Computed values

Crystal	Symmetry	Functional	D_calc [g/cm^3]	Energy relative to competing phases [meV atom⁻¹]
NiAlO(AsO4)	P-1	r2SCAN+U	4.86	4